First-principles data

* Mn$_3$MgSeTe$_3$ (space group No. 5): AM05 formation energy -0.15 eV per atom
* Al$_4$Ga$_3$Sb$_7$ (space group No. 119): LDA (remark: doubtful: it includes the strain energy of another functional's geometry) formation energy -0.12 eV per atom
* L12 Pt$_3$Hf (space group No. 221): HSE06 computed band gap 0.00 eV
* Cs2O8IBr (space group I-4m2), +0.5% biaxial strain in the (001) plane: PBEsol volume 21.2 Å³ per atom
* TiAs$_2$O$_6$Br$_2$ (space group No. 147): HSE06+D3(BJ) elastic constant C44 37.17 GPa, Poisson's ratio (Hill average) 0.257
* InAsS4 (space group I-4): r²SCAN formation energy -0.34 eV per atom
* RhIrBaO$_6$ (space group No. 149), +0.5% uniaxial strain along [0001]: PBEsol (remark: without LO-TO splitting) highest zone-center phonon 678 cm⁻¹
* Sr4IrAu (space group P4/mmm): r²SCAN density of states within about 0.2 eV of the Fermi level 0.208 states/eV per atom
* SnAg$_2$Au (space group No. 156): PET-OMat-S (machine-learned potential) elastic constant C11 78.58 GPa, elastic constant C12 77.12 GPa, elastic constant C13 61.83 GPa, elastic constant C33 128.5 GPa, elastic constant C44 7.41 GPa
* SnNiAu (space group No. 129): r²SCAN resistivity times mean free path, ρλ (along c) 9.561 10⁻¹⁶ Ω m²
* NiPt2Au9 (space group C2/m), +3% biaxial strain in the (001) plane: HSE12 computed band gap 0.00 eV
* Mg2Ru2O8ClF (space group Cm): PBEsol formation energy -1.38 eV per atom
* 2H-CuScO$_2$, -2% uniaxial strain along [0001]: PBEsol static dielectric constant 13.5
* Hg2Mg4S3Se3 (space group P3m1): HSE06 computed smallest direct gap 1.789 eV
* Pb$_3$BaO$_4$ (space group No. 107): mBJ hole mass (harmonic mean over directions) 2.646 m_e
* In$_4$Sc$_3$Lu (space group No. 139): HSE06 density of states within about 0.4 eV of the Fermi level 0.622 states/eV per atom, shear modulus (Hill average) 41.47 GPa, Young's modulus (Hill average) 103.9 GPa, highest zone-centre vibration of the computed cell 237.2 cm⁻¹, energy of mixing from ScIn and LuIn in the P4/mmm structure 10.57 meV/atom, Poisson's ratio (Hill average) 0.253
* Al$_2$CO (aluminum monoxycarbide) (space group No. 166), +3% biaxial strain in the (11-20) plane, other dimensions held: HSE06 computed band gap 1.38 eV
* rock-salt tin(II) selenide (space group No. 225), +1.2% uniaxial strain along [110]: LDA energy relative to the unstrained cell 0.660 meV/atom, uniaxial stress, positive in tension 0.756 GPa
* MgGa2SiAs4 (space group I-42m): r2SCAN+D3(BJ)-ATM volume 22.8 Å³ per atom
* ordered Mg$_{0.5}$Hg$_{0.5}$S (space group No. 115), -3% uniaxial strain along [100]: HSE06 computed band gap 1.91 eV
* SnGeO4 (space group Pmmm): PBEsol lowest optical phonon at the zone centre (negative if imaginary) 87.84 cm⁻¹
* Hg$_3$S$_2$Se (space group No. 44): HISS electron effective mass 0.05 electron masses
* In$_2$S (indium(I) sulfide) (space group No. 166): r²SCAN lattice constant a 3.938 Å, lattice constant c 33.85 Å, density 5.734 g/cm³, mean distance to the nearest neighbour 2.815 Å; vs experiment: In2S (phase not stated): density = 5.87 g/cm³
* AlRbTe$_2$ (space group No. 140), on the lattice of KAlTe2: B3PW91 computed smallest direct gap 3.148 eV